DFT results

| Crystal | Symmetry | System | Functional | Result |
|---|---|---|---|---|
| PdCaSrO3 | C2/m | V_O^× center, 4i site at (0.0, 0, 0.28), O-rich conditions | r²SCAN | formation energy of the unrelaxed defect 3.78 eV; net moment change 0.0 Bohr magnetons |
| V2CuAg2BaO8 (001) | P-1 | a half layer of Cu termination above O, O, Ag, O, V, O and Ba | r²SCAN | perpendicular relaxation of the outermost copper atoms away from the slab's central plane -0.71 Å |